Computed values

Crystal & System & Method & Remark & Result \\
\hline
hydroxylated α-cristobalite SiO2(101) (single silanols, 4.9 OH/nm²) & band of the O-H stretch of OH bonded to Si (one mode per cell) at the reacting site before the step O-Ru(C5H5)(CO)2* + H2O → O-Ru(OH)(CO)2* + CpH (earlier: RuCpEt(CO)2 binds at O-H and loses Et as C2H6), cell area 1.6 nm² & rev-vdW-DF2 & not checked against measurements & integrated IR absorption intensity per cell, polarised along the surface normal 2.5 km/mol \\
clean Rh(111) surface & band of the symmetric Rh-F stretch of F bonded to three Rh (one mode per cell) at the reacting site before the step F* + H* → HF (earlier: HF dissociates at a bond to H), cell area 1.0 nm² & DFT-PBEsol & not checked against measurements & integrated IR absorption intensity per cell, polarised along the surface normal 6.8 km/mol \\
clean Ru(0001) surface & band of the Si-Cl stretch of Cl bonded to Si (mixed with the symmetric Ru-Si stretch of Si bonded to Cl and three Ru; one mode per cell) at the reacting site before the step SiH2Cl* → SiH2* + Cl* (earlier: SiH2Cl2 dissociates at its bond to Cl), cell area 1.0 nm² & DFT-PBEsol & not checked against measurements; two H had left the Si atom beforehand, which the equation doesn't show & integrated IR absorption intensity per cell, polarised along the surface normal 76 km/mol \\
ZrO2(-111) (monoclinic, hydroxylated, 4.5 bridging OH/nm²) & band of the Hf-Cl stretch of Cl bonded to Hf (one mode per cell) at the reacting site before the step O-H* + O-HfCl3* → (O)2HfCl2* + HCl (earlier: HfCl4 binds at O-H and loses Cl as HCl), cell area 1.3 nm² & DFT-PBEsol & not checked against measurements; less sure, as it couples to atoms that were held & integrated IR absorption intensity per cell, polarised along the surface normal 8.5 km/mol \\
AlN(10-10), with one NH2 on each top Al and one H on each top N & band of the antisymmetric Al-N stretch of NH bonded to three Al (one mode per cell) at the reacting site after the step N-H* + HfCl4 → N-HfCl3* + HCl, 0.9 nm² cell & HSE06-D3(BJ) & not checked against measurements; this method's intensities are noisy here, and weak ones by twofold or more; the product may have lower forms; less sure, as it couples to atoms that were held & integrated IR absorption intensity per cell, polarised along the surface normal 0.2 km/mol \\
β-Si3N4(10-10) surface terminated with 4.5 NH2 and 4.5 NH per nm² & band of the N-H stretch of hydrogen-bonded NH2 bonded to Hf and Si (one mode per cell) at the reacting site after the step N-H* + HfCl4 → N-HfCl3* + HCl, cell area 1.3 nm² & r²SCAN+rVV10 & not checked against measurements; the product may have lower forms & integrated IR absorption intensity per cell, polarised along the surface normal 0.2 km/mol \\
Ge(100)-(2×1), with one H on each dimer atom & band of the antisymmetric C-H stretch of CH3 bonded to C (6 modes per cell) at the reacting site after the step Ge-H* + Hf(NEtMe)4 → Ge-Hf(NEtMe)3* + HNEtMe, 1.3 nm² cell & r²SCAN+rVV10 & not checked against measurements; the product may have lower forms & integrated IR absorption intensity per cell, polarised along the surface normal 29 km/mol \\
clean Al(111) surface & band of the antisymmetric Mo-Cl stretch of Cl bonded to Al and Mo (mixed with the antisymmetric Al-Mo stretch of Mo bonded to four Al and four Cl; Al-Cl stretch of Cl bonded to Al and Mo; one mode per cell) at the reacting site after the step MoCl5 → MoCl4* + Cl*, cell area 1.1 nm² & r²SCAN+rVV10 & not checked against measurements; the product may have lower forms & integrated IR absorption intensity per cell, polarised along the surface normal 2.0 km/mol \\
hydroxylated α-Al2O3(1-102), with 4.1 terminal OH and 4.1 bridging OH per nm² & band of the rock of CH3 bonded to Si (mixed with the antisymmetric Si-C stretch of CH3 bonded to Si; the 2nd highest in wavenumber of 3 such; 2 modes per cell) at the reacting site after the step O-H* + SiMe3(NMe2) → O-SiMe3* + HNMe2, 1.2 nm² cell & DFT-PBEsol & not checked against measurements; the product may have lower forms & integrated IR absorption intensity per cell, polarised along the surface normal 2.8 km/mol \\
clean Ir(111) surface & band of the bend of CH bonded to two C, Ir and Pt (mixed with the rock of CH2 bonded to C and Ir; the 5th highest in wavenumber of 5 such; 3 modes per cell) at the reacting site after the step Pt(MeCp)Me3 → C9H15Pt* + H* (Pt(MeCp)Me3 dissociates at a C-H bond of the ring's methyl), cell area 1.0 nm² & r²SCAN+rVV10 & not checked against measurements; the product may have lower forms & integrated IR absorption intensity per cell, polarised along the surface normal 22 km/mol \\
hydroxylated monoclinic HfO2(-111) slab carrying 2.3 bridging and 2.3 terminal OH groups per square nanometer & band of the bend of OH bonded to two Hf (the lower in wavenumber of 2 such; one mode per cell) at the reacting site before the step OH* + MeSO3H → O3SMe* + H2O, cell area 1.3 nm² & DFT-PBEsol & not checked against measurements & integrated IR absorption intensity per cell, polarised along the surface normal 25 km/mol \\
otherwise H-covered Si(110) & band of the bend of SiH bonded to three Si (8 modes per cell) beside the reacting site before the step GeCl4(g) → GeCl3* + Cl* (at two bonded surface atoms (bare Si and bare Si)), 1.3 nm² cell & DFT-PBEsol & not checked against measurements; rough, from few k-points & IIR per cell (in-plane, x + y) 2200 km/mol \\